Simulation summary

## Ga vacancy near the HfO<sub>2</sub>/GaN(0001) interface, in GaN, 6.1 Å from interface 1 (GaN (0001), Ga face, against HfO<sub>2</sub>), 4 N neighbours
TASK results
remark: one site in one model; a metastable level in HSE06; a broken-symmetry spin state; the same calculation in HSE06 missed its lab check
transition level above valence band of GaN (+1/0): 0.07 eV

## interstitial oxygen near the interfaces of SiO<sub>2</sub> with the two polar faces of GaN, 0.2 Å into the GaN from interface 1, the Ga face, (0001), of GaN against SiO2, bonded to 2 Ga + 1 N at charge +2, bonded to 3 Ga at charge -2
TASK results
remark: one site in one model; one charge is only metastable; the same calculation in HSE06 missed its lab check
transition level above valence band of GaN (+2/+1): -0.67 eV
transition level above valence band of GaN (+1/0): -0.28 eV

## N vacancy close to the Si<sub>3</sub>N<sub>4</sub>/GaN interface for the two polar orientations of GaN, distance from interface 1 3.9 Å, within GaN, (0001) Ga-face in contact with Si<sub>3</sub>N<sub>4</sub>
TASK results
remark: one site in one model; one charge is only metastable; the same calculation in HSE06 missed its lab check
transition level above valence band of GaN (+3/+1): -0.05 eV
transition level above valence band of GaN (+2/+1): -0.14 eV

## Ga vacancy near the Al<sub>2</sub>SiO<sub>5</sub>/GaN(0001) interface, 1.5 Å into GaN from interface 2, N-face GaN (000-1) / Al<sub>2</sub>SiO<sub>5</sub>, 4-fold N coordination
TASK results
remark: one site in one model; a metastable level in HSE06; the defect moves or rebonds away from this site; the same calculation in HSE06 missed its lab check
transition level above valence band of GaN (+2/-1): 1.29 eV
transition level above valence band of GaN (+1/0): 1.72 eV

## C on Ga's site with added H near the interface of Al2O3 on GaN(0001), distance from interface 1 5.9 Å, within GaN, (0001) Ga-face in contact with Al<sub>2</sub>O<sub>3</sub>
r²SCAN results
remark: one site in one model; the passivant doesn't stay bonded at the defect; the same calculation in HSE06 missed its lab check
transition level above valence band of GaN (+2/0): 1.62 eV